[transition-state theory on RPBE-D3(0) on r²SCAN+rVV10 geometries] single Si atom on freestanding pristine 1L h-BN (remark: not checked against measurements; bonds of the sheet break open; the atom probably desorbs more easily than it passes; assumes that the spin changes freely; rough, by a factor of ten or more; no tunnelling): log10 of the hopping rate in 1/s over the barrier through the sheet, from the landing position at 25 °C = -72.5, log10 of the hopping rate in 1/s over the barrier through the sheet, from the landing position at 400 °C = -25.8